Calculated properties

Q: What does r²SCAN on HSE06 geometries give for the N<sub>O</sub>–Ta<sub>Zr</sub> complex in monoclinic ZrO<sub>2</sub> (No. 14) (q = +1, S = 1/2, 3-fold coordinated O site with a mean Zr–O distance of 2.09 Å, approximate C1 symmetry) (remark: this charge is never the stable one)?
A: The spin population summed over all N atoms is 0.82 electrons, the spin population summed over all O atoms is 0.21 electrons, the spin population summed over all Ta atoms is -0.02 electrons and the spin population summed over all Zr atoms is -0.01 electrons.

Task: estimate the RPBE on rescaled r²SCAN geometries result for the Ni_Cu-H_i pair in Cu (No. 225) (supercell with 108 lattice sites) (remark: not checked against measurements; only an order of magnitude, with no vibrational entropy).
Answer: log₁₀ K<sub>eq</sub> for the pairing reaction X + Y ⇌ XY at 100 °C (dilute limit, concentrations normalized per host atom) 3.3 and log₁₀ K<sub>eq</sub> for the pairing reaction X + Y ⇌ XY at 400 °C (dilute limit, concentrations normalized per host atom) 2.3

Task: estimate the binary-encounter-Bethe (BEB) theory on G0W0 levels//ωB97X-D3(BJ) result for gaseous W(PF3)4 (name: tetrakis(trifluorophosphine)tungsten) (remark: not checked against measurements).
Answer: electron-impact total ionization cross section (TICS) at 10 eV 0.573 Å², electron-impact total ionization cross section (TICS) at 12 eV 1.52 Å², electron-impact total ionization cross section (TICS) at 15 eV 3.08 Å², electron-impact total ionization cross section (TICS) at 20 eV 7.16 Å², electron-impact total ionization cross section (TICS) at 30 eV 16.0 Å² and electron-impact total ionization cross section (TICS) at 50 eV 25.0 Å²

Q: What does transition-state theory on r²SCAN+rVV10 give for the reaction Al-O-H* + InMe3 → Al-O-InMe2* + CH4 (next cycle's ligand exchange; following O-H* + AlMe3 → O-AlMe2* + CH4 and then O-AlMe2* + H2O → O-AlMe(OH)* + CH4 and then O-AlMe(OH)* + H2O → O-Al(OH)2* + CH4; the grafted Al is bonded to one O and one OH of the surface) on (101) surface of α-cristobalite SiO<sub>2</sub> with 4.9 Q³ silanols per nm² (1.63 nm² surface cell) (remark: this method missed its lab check on barriers; the reference surface relaxed to a lower form; the starting fragment isn't quite the equation's)?
A: The base-10 log of the elementary-step rate constant, in s⁻¹, from the adsorbed initial state at 100 °C is 9.0, the base-10 log of the elementary-step rate constant, in s⁻¹, from the adsorbed initial state at 200 °C is 9.8, the base-10 log of the elementary-step rate constant, in s⁻¹, from the adsorbed initial state at 300 °C is 10.3 and the base-10 log of the elementary-step rate constant, in s⁻¹, from the adsorbed initial state at 400 °C is 10.7.